Simulation summary

At the r²SCAN+rVV10 level, amorphous C81H19 at 2.819 g/cm³ (remark: a learned potential made the glass; the glass is under strong stress) shows an isochoric specific heat capacity from harmonic phonons at 500 K of 1.32 J/(g K) and an isochoric specific heat capacity from harmonic phonons at 600 K of 1.54 J/(g K).

At the r²SCAN level, amorphous Fe61B29Cu10 (remark: a learned potential made the glass) shows an isochoric specific heat capacity from harmonic phonons at 500 K of 0.529 J/(g K) and an isochoric specific heat capacity from harmonic phonons at 600 K of 0.541 J/(g K).

At the r²SCAN+rVV10 level, non-crystalline 79HfO<sub>2</sub>-12TiO<sub>2</sub>-9ZrO<sub>2</sub> (mol%) (remark: a learned potential made the glass) shows an isochoric specific heat capacity from harmonic phonons at 500 K of 0.357 J/(g K) and an isochoric specific heat capacity from harmonic phonons at 600 K of 0.369 J/(g K).

According to r²SCAN, amorphous Zr67W21Si12 (remark: a learned potential made the glass) has an isochoric specific heat capacity from harmonic phonons at 500 K of 0.237 J/(g K) and an isochoric specific heat capacity from harmonic phonons at 600 K of 0.239 J/(g K).

At the r²SCAN+rVV10 level, amorphous Ti73Al27 oxide (remark: a learned potential made the glass) shows an isochoric specific heat capacity from harmonic phonons at 100 K of 0.232 J/(g K), an isochoric specific heat capacity from harmonic phonons at 150 K of 0.390 J/(g K), an isochoric specific heat capacity from harmonic phonons at 200 K of 0.521 J/(g K), an isochoric specific heat capacity from harmonic phonons at 250 K of 0.623 J/(g K), an isochoric specific heat capacity from harmonic phonons at 300 K of 0.699 J/(g K) and an isochoric specific heat capacity from harmonic phonons at 400 K of 0.799 J/(g K).

According to r²SCAN+rVV10, non-crystalline 44.4B<sub>2</sub>O<sub>3</sub>-14.3Al<sub>2</sub>O<sub>3</sub>-28.6MgO-12.7SiO<sub>2</sub> (mol%) (remark: a learned potential made the glass) has an isochoric specific heat capacity from harmonic phonons at 100 K of 0.298 J/(g K), an isochoric specific heat capacity from harmonic phonons at 150 K of 0.470 J/(g K), an isochoric specific heat capacity from harmonic phonons at 200 K of 0.619 J/(g K), an isochoric specific heat capacity from harmonic phonons at 250 K of 0.747 J/(g K), an isochoric specific heat capacity from harmonic phonons at 300 K of 0.854 J/(g K) and an isochoric specific heat capacity from harmonic phonons at 400 K of 1.02 J/(g K).

At the r²SCAN+rVV10 level, amorphous As46Te54 (remark: a learned potential made the glass) shows an isochoric specific heat capacity from harmonic phonons at 500 K of 0.238 J/(g K) and an isochoric specific heat capacity from harmonic phonons at 600 K of 0.239 J/(g K).

At the r²SCAN+rVV10 level, non-crystalline 40P<sub>2</sub>O<sub>5</sub>–20Al<sub>2</sub>O<sub>3</sub>–35Na<sub>2</sub>O–5K<sub>2</sub>O (mol%) (remark: a learned potential made the glass) shows an isochoric specific heat capacity from harmonic phonons at 500 K of 0.989 J/(g K) and an isochoric specific heat capacity from harmonic phonons at 600 K of 1.04 J/(g K).

According to r²SCAN+rVV10, amorphous As25S75 (remark: a learned potential made the glass) has an isochoric specific heat capacity from harmonic phonons at 100 K of 0.315 J/(g K), an isochoric specific heat capacity from harmonic phonons at 150 K of 0.404 J/(g K), an isochoric specific heat capacity from harmonic phonons at 200 K of 0.461 J/(g K), an isochoric specific heat capacity from harmonic phonons at 250 K of 0.496 J/(g K), an isochoric specific heat capacity from harmonic phonons at 300 K of 0.519 J/(g K) and an isochoric specific heat capacity from harmonic phonons at 400 K of 0.544 J/(g K).

According to r²SCAN+rVV10, non-crystalline Ge<sub>5</sub>Se<sub>63</sub>Te<sub>32</sub> (remark: a learned potential made the glass) has an isochoric specific heat capacity from harmonic phonons at 500 K of 0.261 J/(g K) and an isochoric specific heat capacity from harmonic phonons at 600 K of 0.262 J/(g K).

According to r²SCAN+rVV10, non-crystalline Sb<sub>29</sub>Ge<sub>10</sub>Se<sub>61</sub> (remark: a learned potential made the glass) has an isochoric specific heat capacity from harmonic phonons at 100 K of 0.203 J/(g K), an isochoric specific heat capacity from harmonic phonons at 150 K of 0.236 J/(g K), an isochoric specific heat capacity from harmonic phonons at 200 K of 0.251 J/(g K), an isochoric specific heat capacity from harmonic phonons at 250 K of 0.259 J/(g K), an isochoric specific heat capacity from harmonic phonons at 300 K of 0.264 J/(g K) and an isochoric specific heat capacity from harmonic phonons at 400 K of 0.268 J/(g K).

At the r²SCAN+rVV10 level, non-crystalline 43.9Al<sub>2</sub>O<sub>3</sub>-56.1ZrO<sub>2</sub> (mol%) (remark: a learned potential made the glass) shows an isochoric specific heat capacity from harmonic phonons at 500 K of 0.729 J/(g K) and an isochoric specific heat capacity from harmonic phonons at 600 K of 0.762 J/(g K).

At the r²SCAN+rVV10 level, non-crystalline Hf<sub>0.57</sub>La<sub>0.43</sub>O<sub>1.127</sub>N<sub>0.438</sub> (remark: a learned potential made the glass) shows an isochoric specific heat capacity from harmonic phonons at 500 K of 0.315 J/(g K) and an isochoric specific heat capacity from harmonic phonons at 600 K of 0.323 J/(g K).

According to r²SCAN+rVV10, non-crystalline 49.6HfO<sub>2</sub>-22.6Al<sub>2</sub>O<sub>3</sub>-18Y<sub>2</sub>O<sub>3</sub>-9.8Ta<sub>2</sub>O<sub>5</sub> (mol%) (remark: a learned potential made the glass) has an isochoric specific heat capacity from harmonic phonons at 100 K of 0.142 J/(g K), an isochoric specific heat capacity from harmonic phonons at 150 K of 0.219 J/(g K), an isochoric specific heat capacity from harmonic phonons at 200 K of 0.280 J/(g K), an isochoric specific heat capacity from harmonic phonons at 250 K of 0.328 J/(g K), an isochoric specific heat capacity from harmonic phonons at 300 K of 0.363 J/(g K) and an isochoric specific heat capacity from harmonic phonons at 400 K of 0.409 J/(g K).

According to r²SCAN+rVV10, amorphous Zr95La5 oxynitride with 20% N (remark: a learned potential made the glass) has an isochoric specific heat capacity from harmonic phonons at 500 K of 0.515 J/(g K) and an isochoric specific heat capacity from harmonic phonons at 600 K of 0.531 J/(g K).

According to r²SCAN+rVV10, non-crystalline Sb<sub>24</sub>Te<sub>39</sub>Se<sub>37</sub> (remark: a learned potential made the glass) has an isochoric specific heat capacity from harmonic phonons at 500 K of 0.228 J/(g K) and an isochoric specific heat capacity from harmonic phonons at 600 K of 0.229 J/(g K).